DFT results

[r2SCAN+rVV10] InSbTe₃ [P2₁/m], temperature: 300: Γ_4ph/Γ_total of heat-carrying phonons at 300 K (r2SCAN, BTE) = 6.6 %, phonon mean free path at 50% cumulative lattice thermal conductivity at 300 K (BTE, r2SCAN) = 30.8 nm, isotope effect P = κ_pure/κ_nat − 1 on the lattice thermal conductivity at 300 K in vdW-corrected r2SCAN = 0.2 %
[DFT-r2SCAN] Sc₂InO [P6₃/mmc], temperature: 300, grain: 20: Γ_4ph/Γ_total of heat-carrying phonons at 300 K (r2SCAN, BTE) = 9.7 %, phonon mean free path at 50% cumulative lattice thermal conductivity at 300 K (BTE, r2SCAN) = 21.3 nm
[DFT-r2SCAN] Cu₂TcBr₆ [P2₁/c], temperature: 300: Γ_4ph/Γ_total of heat-carrying phonons at 300 K (r2SCAN, BTE) = 19.0 %, phonon mean free path at 50% cumulative lattice thermal conductivity at 300 K (BTE, r2SCAN) = 33.2 nm
[DFT-r2SCAN] Sn₅Te₆ [C2/m], temperature: 300: Γ_4ph/Γ_total of heat-carrying phonons at 300 K (r2SCAN, BTE) = 13.6 %, phonon mean free path at 50% cumulative lattice thermal conductivity at 300 K (BTE, r2SCAN) = 9.9 nm
[DFT-r2SCAN] Sc₃GaO₆ [Ia-3], temperature: 300: Γ_4ph/Γ_total of heat-carrying phonons at 300 K (r2SCAN, BTE) = 3.7 %
[r2SCAN+rVV10] GdAgTe₂ [P-42₁m], temperature: 300: Γ_4ph/Γ_total of heat-carrying phonons at 300 K (r2SCAN, BTE) = 12.2 %, phonon mean free path at 50% cumulative lattice thermal conductivity at 300 K (BTE, r2SCAN) = 26.2 nm
[r2SCAN+rVV10] Bi₃AsS₃ [R3m], temperature: 300: Γ_4ph/Γ_total of heat-carrying phonons at 300 K (r2SCAN, BTE) = 12.6 %, phonon mean free path at 50% cumulative lattice thermal conductivity at 300 K (BTE, r2SCAN) = 23.8 nm
[DFT-r2SCAN] Y₂CTe [R-3m], temperature: 300: Γ_4ph/Γ_total of heat-carrying phonons at 300 K (r2SCAN, BTE) = 7.0 %, phonon mean free path at 50% cumulative lattice thermal conductivity at 300 K (BTE, r2SCAN) = 16.3 nm
[DFT-r2SCAN] V₈O [I4/mmm], temperature: 300: Γ_4ph/Γ_total of heat-carrying phonons at 300 K (r2SCAN, BTE) = 8.1 %, phonon mean free path at 50% cumulative lattice thermal conductivity at 300 K (BTE, r2SCAN) = 68.9 nm
[DFT-r2SCAN] Sc₃MoN₄ [I-43m], temperature: 300: Γ_4ph/Γ_total of heat-carrying phonons at 300 K (r2SCAN, BTE) = 2.0 %
[DFT-r2SCAN] MoZn3 [Pm-3m], temperature: 300: Γ_4ph/Γ_total of heat-carrying phonons at 300 K (r2SCAN, BTE) = 11.0 %, phonon mean free path at 50% cumulative lattice thermal conductivity at 300 K (BTE, r2SCAN) = 19.7 nm
[r2SCAN+rVV10] Sn3Se4 [Pbam], temperature: 300: Γ_4ph/Γ_total of heat-carrying phonons at 300 K (r2SCAN, BTE) = 12.2 %, phonon mean free path at 50% cumulative lattice thermal conductivity at 300 K (BTE, r2SCAN) = 10.2 nm
[DFT-r2SCAN] Gd₅Te₇ [P-1], temperature: 300: Γ_4ph/Γ_total of heat-carrying phonons at 300 K (r2SCAN, BTE) = 7.8 %, phonon mean free path at 50% cumulative lattice thermal conductivity at 300 K (BTE, r2SCAN) = 64.6 nm
[DFT-r2SCAN] CuHgInTe3 [C2221], temperature: 300: Γ_4ph/Γ_total of heat-carrying phonons at 300 K (r2SCAN, BTE) = 27.5 %, phonon mean free path at 50% cumulative lattice thermal conductivity at 300 K (BTE, r2SCAN) = 36.1 nm
[DFT-r2SCAN] Gd₄Te₇ [P-42m], temperature: 300: Γ_4ph/Γ_total of heat-carrying phonons at 300 K (r2SCAN, BTE) = 8.2 %, phonon mean free path at 50% cumulative lattice thermal conductivity at 300 K (BTE, r2SCAN) = 14.4 nm, κ_L(isotopically pure)/κ_L(natural) − 1 (r2SCAN, 300 K) = 2.19 %
[DFT-r2SCAN] Y₂MnFeO₆ [P2₁/c], temperature: 300: Γ_4ph/Γ_total of heat-carrying phonons at 300 K (r2SCAN, BTE) = 5.4 %, phonon mean free path at 50% cumulative lattice thermal conductivity at 300 K (BTE, r2SCAN) = 34.7 nm
[DFT-r2SCAN] alpha-iron(III) fluoride, temperature: 300, grain: 20: Γ_4ph/Γ_total of heat-carrying phonons at 300 K (r2SCAN, BTE) = 12.3 %, phonon mean free path at 50% cumulative lattice thermal conductivity at 300 K (BTE, r2SCAN) = 9.1 nm
[DFT-r2SCAN] Ag₂NiF₆ [P2₁/c], temperature: 300: Γ_4ph/Γ_total of heat-carrying phonons at 300 K (r2SCAN, BTE) = 14.5 %, phonon mean free path at 50% cumulative lattice thermal conductivity at 300 K (BTE, r2SCAN) = 6.3 nm
[DFT-r2SCAN] HfMoC₂ [P6₃/mmc], temperature: 300, grain: 20: Γ_4ph/Γ_total of heat-carrying phonons at 300 K (r2SCAN, BTE) = 4.4 %, phonon mean free path at 50% cumulative lattice thermal conductivity at 300 K (BTE, r2SCAN) = 151.8 nm
[DFT-r2SCAN] La2AlTe [C2/m], temperature: 300: Γ_4ph/Γ_total of heat-carrying phonons at 300 K (r2SCAN, BTE) = 6.2 %, phonon mean free path at 50% cumulative lattice thermal conductivity at 300 K (BTE, r2SCAN) = 30.6 nm
[r2SCAN+rVV10] LaGaTe2 [Cmcm], temperature: 300: Γ_4ph/Γ_total of heat-carrying phonons at 300 K (r2SCAN, BTE) = 9.6 %, phonon mean free path at 50% cumulative lattice thermal conductivity at 300 K (BTE, r2SCAN) = 25.4 nm
[r2SCAN+rVV10] AgCu₂AsTe₄ [I-4], temperature: 300: Γ_4ph/Γ_total of heat-carrying phonons at 300 K (r2SCAN, BTE) = 18.3 %, phonon mean free path at 50% cumulative lattice thermal conductivity at 300 K (BTE, r2SCAN) = 36.8 nm
[DFT-r2SCAN] ZnMnCr4S8 [F-43m], temperature: 300: Γ_4ph/Γ_total of heat-carrying phonons at 300 K (r2SCAN, BTE) = 4.3 %, phonon mean free path at 50% cumulative lattice thermal conductivity at 300 K (BTE, r2SCAN) = 185.3 nm
[r2SCAN+rVV10] Y3InTe2 [C2/m], temperature: 300: Γ_4ph/Γ_total of heat-carrying phonons at 300 K (r2SCAN, BTE) = 9.6 %, phonon mean free path at 50% cumulative lattice thermal conductivity at 300 K (BTE, r2SCAN) = 29.0 nm